According to HSE06, the hydrogen-strontium pair (H_i–Sr_Hf) in monoclinic HfO2 (total spin moment of 1 μB in the +2 charge state and 0 μB in the +1 charge state, with a metastable structure in the +1 charge state) (remark: such energies were too low in their lab check) has a photon energy of vertical emission on electron capture at charge +2, if radiative of 3.94 eV.